DFT results

1. β-trisilicon tetranitride, carbon-for-nitrogen substitution (C_N), ground-state configuration in each charge state: DD-r2SCAN (remark: the supercell may bias an open shell's anisotropy; not checked against measurements) slope of the formation energy with tensile biaxial strain in the (001) plane (charge 0) -185 meV/%, slope of the formation energy with tensile strain under uniaxial stress along [100] (charge 0) -53 meV/%
2. monoclinic HfO2 (P21/c), Os on Hf's site, in its lowest form at each charge: DD-r2SCAN (remark: the supercell may bias an open shell's anisotropy; not checked against measurements) slope of the formation energy with tensile biaxial strain in the (001) plane (charge +1, Fermi level at the valence band top) 141 meV/%, slope of the formation energy with tensile strain under uniaxial stress along [100] (charge +1, Fermi level at the valence band top) 44 meV/%
3. alpha-aluminium oxide (R3̄c), molybdenum interstitial (Moᵢ), ground-state configuration in each charge state: DD-r2SCAN (remark: the supercell may bias an open shell's anisotropy; not checked against measurements) slope of the formation energy with tensile biaxial strain in the (001) plane (charge +2, Fermi level at the valence band top) -272 meV/%, slope of the formation energy with tensile strain under uniaxial stress along [100] (charge +2, Fermi level at the valence band top) -96 meV/%
4. monoclinic hafnium zirconate (HfZrO₄) (Pc), rhodium-for-hafnium substitution (Rh_Hf), alloy with ordered site occupancies, energetically preferred defect structure taken separately for each charge: HSE06 (remark: the supercell may bias an open shell's anisotropy; not checked against measurements) slope of the formation energy with tensile biaxial strain in the (001) plane (charge 0) 6 meV/%, slope of the formation energy with tensile strain under uniaxial stress along [100] (charge 0) -28 meV/%